DFT results

At the r²SCAN level, ScYSe3 (P21/m) (on the lattice of ScBiSe3) shows a shear modulus (Hill average) of 19.40 GPa, a Young's modulus (Hill average) of 48.70 GPa, a Poisson's ratio (Hill average) of 0.255, a longitudinal speed of sound in a polycrystal of 3.683 km/s and a transverse speed of sound in a polycrystal of 2.112 km/s.

At the PBEsol+D3 level, InAlPBi (P3m1) shows a shear modulus (Hill average) of 23.79 GPa, a Young's modulus (Hill average) of 62.26 GPa, an elastic constant C11 of 88.34 GPa, an elastic constant C12 of 41.91 GPa, an elastic constant C13 of 28.07 GPa and an elastic constant C33 of 116.0 GPa.

At the PET-OMat-S (machine-learned potential) level, MnCN$_2$ (P6$_3$/mmc, #194) (remark: not the ground state) shows a shear modulus (Hill average) of 44.87 GPa, a Young's modulus (Hill average) of 119.3 GPa, an elastic constant C11 of 148.2 GPa, an elastic constant C12 of 60.14 GPa, an elastic constant C13 of 96.53 GPa and an elastic constant C33 of 353.7 GPa.

At the GFN1-xTB (tight binding) level, Ga$_5$AlP$_2$As$_4$ (Pmm2, #25) shows a shear modulus (Hill average) of 27.84 GPa, a Young's modulus (Hill average) of 70.81 GPa, a Poisson's ratio (Hill average) of 0.272, a Vickers hardness (empirical estimate) of 4.203 GPa, a longitudinal speed of sound in a polycrystal of 4.484 km/s and a transverse speed of sound in a polycrystal of 2.510 km/s.

At the SevenNet-l3i5 (machine-learned potential) level, MnNi$_3$Al$_2$ (P$\bar{3}$m1, #164) shows a shear modulus (Hill average) of 37.77 GPa, a Young's modulus (Hill average) of 105.3 GPa, an elastic constant C11 of 254.8 GPa, an elastic constant C12 of 138.5 GPa, an elastic constant C13 of 107.9 GPa and an elastic constant C33 of 271.1 GPa.

According to PET-OMat-S (machine-learned potential), Al$_7$P$_2$As$_3$Sb$_2$ (R3m, #160) has a shear modulus (Hill average) of 35.70 GPa, a Young's modulus (Hill average) of 90.06 GPa, an elastic constant C11 of 113.7 GPa, an elastic constant C12 of 37.77 GPa, an elastic constant C13 of 33.22 GPa and an elastic constant C33 of 130.7 GPa.

At the r²SCAN level, BaAgTeF (P4/nmm) (on the lattice of EuAgTeF) shows a shear modulus (Hill average) of 28.54 GPa, a Young's modulus (Hill average) of 76.64 GPa, an elastic constant C11 of 134.1 GPa, an elastic constant C12 of 67.18 GPa and an elastic constant C13 of 70.28 GPa.

According to PET-MAD-S 1.6 (machine-learned potential), YScN$_2$ (C2/m, #12) has a shear modulus (Hill average) of 132.9 GPa, a Young's modulus (Hill average) of 312.9 GPa, a highest zone-centre vibration of the computed cell of 611.4 cm⁻¹, an energy relative to the C2 order of -0.931 meV/atom, a Poisson's ratio (Hill average) of 0.177 and a longitudinal speed of sound in a polycrystal of 8.114 km/s.

According to PET-MAD-S 1.6 (machine-learned potential), Cd$_2$LaRh (Cmcm, #63) has a shear modulus (Hill average) of 27.91 GPa, a Young's modulus (Hill average) of 73.25 GPa, a Poisson's ratio (Hill average) of 0.312, a longitudinal speed of sound in a polycrystal of 3.449 km/s, a transverse speed of sound in a polycrystal of 1.801 km/s and an elastic Debye temperature of 212.4 K.

At the PET-OMat-S (machine-learned potential) level, Fe$_2$CoNiB$_4$ (Amm2, #38) shows a shear modulus (Hill average) of 143.7 GPa, a Young's modulus (Hill average) of 366.2 GPa, a Poisson's ratio (Hill average) of 0.275, a longitudinal speed of sound in a polycrystal of 8.034 km/s, a transverse speed of sound in a polycrystal of 4.479 km/s and an elastic Debye temperature of 745.5 K.

According to PET-OMAD-S (machine-learned potential), Hf3TaSn2 (P-3m1) (on the lattice of Ti3TaSn2) has a shear modulus (Hill average) of 68.07 GPa, a Young's modulus (Hill average) of 185.1 GPa, an elastic constant C11 of 354.7 GPa, an elastic constant C12 of 192.0 GPa, an elastic constant C13 of 125.6 GPa and an elastic constant C33 of 386.3 GPa.

According to r²SCAN, Ta$_2$MnIn (P4/mmm, #123) (remark: doubtful: differences from other cells or methods may come from unequal k-meshes, smearings or other settings) has a shear modulus (Hill average) of 75.98 GPa, a Young's modulus (Hill average) of 198.3 GPa and an elastic constant C44 of 55.72 GPa.